Simulation summary

Cl-terminated Si(111) (one Cl per top-layer Si atom), surface Si atom (bonded to 3 Si, and to Cl of the adsorbate; 2.7 Å below the adsorbate-free surface's top heavy atom) beside reacted ClF3 (split into Cl (on Si), 2 × F (on Si) and Cl2FSi (with Cl2Si from the slab, with no bond to the surface)), adsorbed at an areal density of 0.87/nm² | HSE06 ΔSCF on r2SCAN+rVV10 geometries (remark: other products may be lower) | Si 2p3/2 core-level binding energy (CLBE, from the surface's pre-adsorption vacuum level, aligned to one measured peak): 105.96 eV | Si 2p3/2 BE shift from the substrate signal: 0.73 eV